DFT results

We ran DFT (PBE) on ZrSi5C6 in #157 and found that its computed energy band gap is 1.3 eV.